First-principles data

compound  symmetry  theory  result
Ba3Al2Ge2  Immm, orthorhombic  r²SCAN  average Bader volume of Ba 31.5 Å3; average Bader volume of Al 21.9 Å3; average Bader volume of Ge 43.3 Å3
MgNb2Co3Sb3  Cc, monoclinic  r²SCAN  band gap pressure coefficient 4.0 meV/GPa; computed volumetric deformation potential of the energy gap -0.58 eV; computed hydrostatic deformation potential of the lowest direct gap (dE/d ln V) -0.66 eV; bulk modulus −V(∂P/∂V) 146 GPa